First-principles data

BiCuS₃ (R3̄c, no. 167) (at 6 GPa) was studied in DFT (PBEsol) (remark: doubtful), where its density of states N(E) averaged over approximately EF ± 0.2 eV equals 0.359 states/eV per atom.

TaTi₂HfSi₈ (Pm, no. 6) (at 8 GPa) was studied in r2SCAN meta-GGA, where its volume equals 14.1 A^3/atom.

Within DFT (PBE), NiRu (R-3m) (on the lattice of NiCu) is found to have a density of states N(E) averaged over approximately EF ± 0.2 eV of 1.081 states/eV per atom, a mean Fermi speed of 4.308 10⁵ m/s and a largest atomic spin magnetic moment of 0.000 μ_B.

Cr₂TlKF₆ (Fm3̄m, no. 225) (+3% biaxial strain in the (001) plane, other dimensions held) was studied in DFT-LDA, where its total magnetic moment per atom equals 0.80 Bohr magnetons per atom.

Within bond-order (force field), ZnCd₂Te₃ (I4̄m2, no. 119) (-2% uniaxial strain along [001]) is found to have a softest optical mode frequency at q = 0 (negative if unstable) of 60.53 1/cm.

PbGe7 (Pmm2) was studied in DFT (PBE), where its softest optical mode frequency at q = 0 (negative if unstable) equals 40.61 1/cm.

PdGeAs (F4̄3m, no. 216) was studied in MACE-MPA-0 (machine-learned potential) (remark: without LO-TO splitting), where its ω_max(Γ) equals 128 1/cm.

Within r2SCAN meta-GGA, gamma′-AlPt₃ (-0.8% biaxial strain in the (001) plane) is found to have a volume of 14.6 A^3/atom.

HfZr2SiO8 (Pmmm) was studied in rSCAN, where its calculated energy gap equals 2.21 eV.

Au₂Li (P3̄m1, no. 164) (+3.6% biaxial strain in the (0001) plane, other dimensions held) was studied in rSCAN, where its density of states N(E) averaged over approximately EF ± 0.2 eV equals 0.245 states/eV per atom and its mean Fermi speed equals 12.23 10⁵ m/s.

Within r2SCAN meta-GGA, Sn₂NiCu₄Ag (Pm, no. 6) (+1.6% biaxial strain in the (010) plane) is found to have a lattice parameter along the a axis of 4.908 Å, a lattice parameter b of 4.286 Å, a lattice constant c of 5.629 Å, a theoretical density of 9.230 g/cm³, a mean nearest-neighbour distance of 2.629 Å and a shortest Sn–neighbor distance in the first coordination shell of 2.655 Å.

PbSnS₂ (P4/mmm, no. 123) was studied in PET-OMAD-S (machine-learned potential), where its formation energy equals -0.50 eV atom⁻¹.